AgYSe2 (C2/m), biaxially strained by +1% in the (010) plane / HSE / calculated minimum vertical band gap 2.631 eV
SnHfO4 (C2/c), biaxially strained by -0.75% in the (100) plane / optB88-vdW / calculated minimum vertical band gap 3.492 eV
MgZn5S5Se (P3m1) / HSE / calculated minimum vertical band gap 2.828 eV
LaH2Br (R-3m), at 4.5 GPa / HISS / calculated minimum vertical band gap 4.045 eV
TaRbSI4 (C2), constrained to the RbTaSBr4 lattice / LDA / calculated minimum vertical band gap 0.519 eV
ordered Ge0.25Si0.75 (Pmn21) / r2SCAN+SOC / calculated minimum vertical band gap 0.817 eV
Zn6Se2TeS3 (P1) / r²SCAN / calculated minimum vertical band gap 1.927 eV
ScInSe3 (P21/m) / r²SCAN / calculated minimum vertical band gap 1.592 eV
N2S3O (Cc), at 8 GPa / DD-r2SCANH / calculated minimum vertical band gap 3.364 eV
B3 BeS / HSE12s / calculated minimum vertical band gap 6.902 eV
Bi2SrBaO2Te3 (Cm), constrained to the BaSrBi2O2Se3 lattice / r²SCAN / calculated minimum vertical band gap 1.446 eV
AuRb2Cl (R-3m) / revM11 / calculated minimum vertical band gap 7.530 eV